Computed values

When a sheet of Pt2Se3Te (space group C2/m) (3 layers) is calculated with rVV10, the vacuum work function is 4.83 eV. We ran BEEF-vdW on the (110) face of Nb3Rh (space group Fm-3m) (9.0 Å slab) and found that its vacuum work function is 4.65 eV. When the (110) face of MnCo4Pd (space group P2/m) (8.9 Å slab) is calculated with PBEsol, the vacuum work function is 4.57 eV. We ran HSE06 on the (110) surface of SrCa2Au3 (space group P4/mmm) (7.7 Å film) and found that its vacuum work function is 2.68 eV. When the (11-20) face of BaPt (space group P63/mmc) (12.5 Å slab) is calculated with optB86b-vdW, the vacuum work function is 2.74 eV. We ran PBEsol on the (11-20) face of Pt3CuAl6 (space group P3m1) (8.4 Å slab) and found that its vacuum work function is 4.75 eV. When the (101) surface of Ti4VFe5 (space group P4/mmm) (11.4 Å film) is calculated with PBEsol, the vacuum work function is 3.87 eV. When the (101) face of Rh2AgZn3 (space group P4/mmm) (11.5 Å slab) is calculated with HSE06, the vacuum work function is 3.92 eV. We ran r²SCAN+SOC on the (001) face of IrRh (space group Pmmn) (10.8 Å slab) and found that its vacuum work function is 4.46 eV. We ran r2SCAN on the (100) face of LiSr2RuO6 (space group I4/m) (8.2 Å slab) (remark: doubtful: the cells may differ in a second way, such as a distortion that only some of them made, so their differences needn't come from the stated change) and found that its vacuum work function is 5.54 eV. We ran HSE06 on the (110) face of Y3Zn2Ga (space group P4/mmm) (5.0 Å slab) and found that its vacuum work function is 3.44 eV. When the (0001) face of Cu3In2 (space group P-3m1) (5.4 Å slab) is calculated with r²SCAN+rVV10 (remark: doubtful), the vacuum work function is 4.35 eV. When the (10-10) surface of Be2Ru (space group P63/mmc) (3.7 Å film) is calculated with PBEsol, the vacuum work function is 4.70 eV. We ran LDA on the (11-20) face of AuAg4In (space group P3m1) (8.9 Å slab) and found that its vacuum work function is 4.38 eV. We ran r2SCAN on the (100) face of HgSn3SbAs (space group P21/m) (8.7 Å slab) and found that its vacuum work function is 4.19 eV. We ran BEEF-vdW on the (10-11) surface of Y2Ni2Se (space group R-3m) (13.4 Å film) and found that its vacuum work function is 3.04 eV.